Simulation summary

formula & case & theory & shortest H–Ru distance between the molecule and the surface (H in the molecule, Ru in the surface) [Å] & height of the precursor Ru atom above the topmost heavy atom of the undisturbed layer [Å] & adsorbate net charge from Bader analysis [e] \\
\hline
bare ruthenium(0001) & bis(ethylcyclopentadienyl)ruthenium adsorbed on a full inhibitor layer of imidazole (bound by imidazole → C3H3N2* + ½ H2; 4.4 per nm²), less one molecule per cell,, simulation cell cross-section 1.57 nm² & r²SCAN+rVV10 & 2.37 & 0.8 & 0.09 \\